Simulation summary

ωB97M-V//ωB97X-D3(BJ) predicts that the electron-induced dipolar dissociation of gaseous ZnClBr into Cl⁻ and ZnBr⁺ (remark: not checked against measurements) has a thermodynamic threshold energy at 0 K of 9.43 eV.
LC-ωPBE-D3(BJ)/SMD//B3LYP-D4 with no outer waters predicts that [Ni(H2O)6]²⁺ + S2O3²⁻ = [Ni(S2O3)(H2O)5] + H2O (aqueous) (ligand, in any protonation state: thiosulfate) (remark: the same calculation in ωB97M-V/SMD missed its lab check; the method's mean absolute error on like measurements is 8.8 log units) has a log10 of the stability constant at 25 °C of 13.4.
r2SCAN+rVV10//rev-vdW-DF2 predicts that the reaction cyclo[CH(SiH)CHCHCHCH]* → (Cp)* + SiH* on Si-terminated ZrSi2(021) (axes c < a < b) (remark: the same calculation in rev-vdW-DF2 missed its lab check) has an activation energy (Ea) relative to the adsorbed reactant state of 0.40 eV.
DFT-r2SCAN predicts that TaN in P-6m2 (WC-type, uniaxial tension along [10-10], other stress components relaxed) has a minimum Ta–N distance at maximum stress among atoms that are neighbors in the unstrained crystal of 2.21 Å and a largest separation of initially neighbouring tantalum and nitrogen atoms at the highest stress reached of 2.58 Å.
RPBE//r2SCAN+rVV10 predicts that TiO2 (anatase) (101) surface, clean before treatment, with O loss of 3.4 atoms/nm² compensated by 2 F per lost O (1.16 nm² supercell) has a vacuum level offset between the modified and unmodified surfaces (modified minus unmodified), referenced to the bulk-like region of the slab of 1.30 eV.
RPBE predicts that the (11-22)[1-100] symmetric tilt grain boundary in hcp Re (remark: the same calculation in r2SCAN missed its lab check) has a grain-boundary energy, γGB of 0.560 J m⁻².
r2SCAN + spin-orbit coupling + Boltzmann transport with a constant relaxation time predicts that PdSe in P42/m (r2SCAN structure) (remark: the same calculation in r2SCAN missed its lab check on Hall coefficients for a constant mean free path; its Fermi surface is small, so slight doping could change this greatly; it has a gap, or nearly one, in some functional, so may be no metal) has an ordinary RH at 295 K (H ∥ a, low-field limit, negative if electron-like) of -584 ×10⁻¹⁰ m³/C, an ordinary part of the weak-field Hall coefficient at 295 K for H//c (RH < 0 if electron-like) of -622 ×10⁻¹⁰ m³/C and a directional mean of the ordinary Hall coefficient for ωcτ ≪ 1 at 295 K (RH < 0 for electrons) of -597 ×10⁻¹⁰ m³/C.
DFT-r2SCAN gives V_Pd in PdAl in P213 (remark: not checked against measurements) a migration activation volume of 5.6 Å³, a harmonic transition state theory (hTST) attempt frequency of 11 THz and a magnitude of the imaginary frequency at the saddle point of 2.7 THz.
PBEsol ΔSCF on r2SCAN geometries predicts that F_O in C-type Sc2O3 (charge -1, atom: O with 4 Sc at 2.02 to 2.10 Å, 4.3 Å from the defect) (remark: such values missed their lab check) has an EB(O 1s) − EB(O 1s, perfect crystal) of -0.32 eV.
DFT-r2SCAN predicts that Li on Zn's site next to W on In's site in InGaZnO4 in P2/m (with its cations ordered, in its lowest form at each charge) (remark: the supercell may bias an open shell's anisotropy; not checked against measurements) has a lowest principal value of the force dipole tensor at defect charge q = 0 (positive when it dilates the crystal) of -6.8 eV, an intermediate eigenvalue of the elastic dipole tensor in charge state 0 (positive for lattice expansion) of -5.4 eV and a largest eigenvalue of the defect force-dipole tensor at charge 0 (positive when the defect expands the lattice) of -3.7 eV.
ωB97M-V//r2SCAN+rVV10 predicts that the reaction N-H* + N-SiH2(NEt2)* → (N)2SiH2* + HNEt2 (later ligand exchange; following N-H* + SiH2(NEt2)2 → N-SiH2(NEt2)* + HNEt2; the grafted Si is bonded to one NH of the surface) on NH2/NH-terminated β-Si3N4(0001) (6.0 NH2 nm⁻², 6.0 NH nm⁻²) (1.50 nm² supercell) (remark: r2SCAN+rVV10 missed its lab check on barriers) has a barrier height of 2.04 eV and a reverse barrier from the adsorbed products of 1.80 eV.
r2SCAN+rVV10 predicts that the reaction Al(CH3)3(g) → Al(CH3)2* + CH3* (dissociative adsorption; Al(CH3)2 goes to the Al rest atom and CH3 to the Al adatom) at an adatom and the nearest rest atom (bare Al and bare Al) on clean AlN(0001)-(2×2) surface with Al adatoms (cell area 1.00 nm²) has a length of the new Al-Al bond in the product of 2.99 Å and a d(C–Al) of the new bond in the product of 1.97 Å.